First-principles data

crystal & symmetry & theory & equilibrium volume predicted by a machine-learned interatomic potential [Å3/atom] & formation energy after relaxation with a machine-learned potential only [eV per atom] & MLIP hull distance at the MLIP-optimized geometry [meV per atom] \\
\hline
TcLaKO$_{4}$ & No. 129 & a learned potential, which relaxed it where DFT didn't & 14.53 & -2.406 & 4 \\
Fe$_{3}$YO$_{6}$ & No. 146 & a learned potential, which relaxed it where DFT didn't & 10.82 & -2.270 & 65 \\
Ga$_{2}$Hg$_{2}$Sm & No. 139 & a learned potential, which relaxed it where DFT didn't & 21.20 & -0.464 & 14 \\
BiSbI$_{2}$ & No. 12 & the learned potential PET-MAD, at its own relaxed structure and not DFT's & 42.26 & -0.331 & 28 \\
HfLiRbO$_{3}$ & No. 63 & a learned potential, which relaxed it where DFT didn't & 13.98 & -2.920 & 12 \\
SrCsTeCl & No. 129 & a learned potential, which relaxed it where DFT didn't & 37.76 & -2.107 & 46 \\
PtFe$_{12}$N$_{4}$ & No. 204 & a learned potential, which relaxed it where DFT didn't & 10.93 & 0.029 & 110 \\
TbCu₃Ge₄ & R3̄m, No. 166 & the learned potential PET-OMat, at its own relaxed structure and not DFT's & 17.39 & -0.112 & 210 \\
K4NiSn4 & C2/c & a learned potential, which relaxed it where DFT didn't & 33.25 & -0.249 & 57 \\
RuMg$_{8}$Gd & No. 123 & a learned potential, which relaxed it where DFT didn't & 22.12 & -0.023 & 36 \\
LiCo4As2 & P42/mnm & a learned potential, which relaxed it where DFT didn't & 12.93 & -0.244 & 103 \\
Y2MgRu2H12 & R3m & the learned potential PET-MAD, at its own relaxed structure and not DFT's & 9.67 & -0.576 & -125 \\
Sc$_{2}$ClF$_{5}$ & No. 63 & a learned potential, which relaxed it where DFT didn't & 18.00 & -3.786 & 182 \\
Li2CdO2 & Fdd2 & a learned potential, which relaxed it where DFT didn't & 10.68 & -1.705 & 73 \\
Cd$_{4}$TbLi$_{2}$ & No. 139 & a learned potential, which relaxed it where DFT didn't & 20.65 & -0.259 & 18 \\
Mn$_{2}$Cs$_{3}$O$_{5}$ & No. 199 & a learned potential, which relaxed it where DFT didn't & 20.85 & -1.651 & 246 \\
CsPd3InPb4 & P6/mmm & a learned potential, which relaxed it where DFT didn't & 27.02 & -0.296 & 76 \\
Mn$_{5}$Y$_{3}$O$_{12}$ & No. 6 & a learned potential, which relaxed it where DFT didn't & 10.64 & -2.720 & 97 \\
Li$_{4}$Sb$_{2}$S$_{7}$ & No. 1 & a learned potential, which relaxed it where DFT didn't & 22.07 & -0.816 & 63 \\
InLuF$_{4}$ & No. 11 & the learned potential PET-MAD, at its own relaxed structure and not DFT's & 17.80 & -3.506 & 61 \\
NiMg$_{2}$H$_{7}$ & No. 225 & the learned potential PET-OMATPES, at its own relaxed structure and not DFT's & 6.66 & 0.032 & 231 \\
LiEuF3 & Pm-3m & the learned potential PET-OMATPES, at its own relaxed structure and not DFT's & 11.02 & -3.719 & 31 \\
RuCr$_{3}$O$_{6}$F$_{2}$ & No. 164 & a learned potential, which relaxed it where DFT didn't & 9.86 & -1.871 & 198 \\
Li4Gd2O5 & I4/mmm & a learned potential, which relaxed it where DFT didn't & 10.94 & -2.615 & 257 \\
RbCu2InSe3 & P42/mmc & a learned potential, which relaxed it where DFT didn't & 25.34 & -0.584 & 143 \\
Fe$_{2}$CuKO$_{4}$ & No. 4 & a learned potential, which relaxed it where DFT didn't & 15.56 & -1.489 & 75 \\
Ti$_{3}$La$_{2}$Si$_{2}$O$_{13}$ & No. 1 & a learned potential, which relaxed it where DFT didn't & 12.08 & -3.388 & 77 \\
IrBC$_{4}$N$_{4}$ & No. 12 & a learned potential, which relaxed it where DFT didn't & 13.58 & 0.133 & 412 \\
CuYB$_{4}$ & No. 65 & a learned potential, which relaxed it where DFT didn't & 9.92 & -0.387 & 145 \\
PtYGe & No. 187 & a learned potential, which relaxed it where DFT didn't & 19.29 & -1.156 & 49 \\
europous sulfate & No. 11 & a learned potential, which relaxed it where DFT didn't & 12.68 & -2.488 & 39 \\
NbSnO$_{3}$ & No. 148 & a learned potential, which relaxed it where DFT didn't & 15.74 & -2.138 & 193 \\